Computed values

| Formula | Space group | System | Theory | Density of states within about 0.2 eV of the Fermi level [states/eV per atom] | Energy relative to the unstrained cell [meV/atom] | Uniaxial stress, positive in tension [GPa] |
|---|---|---|---|---|---|---|
| cubic NbTaCaBaO6 | F-43m, cubic | +3% strain along [001], no Poisson relaxation | optB88-vdW | 0.295 | 11.75 | 9.042 |